DFT results

Calculations on Fe2InSi (space group P4/mmm) (on the lattice of Fe2AlSi) with PBEsol yield a bulk modulus B_0 of 364 GPa.

Calculations on InGeP (space group R3m, #160) with PET-OMat-S (machine-learned potential) yield a bulk modulus B_0 of 32 GPa.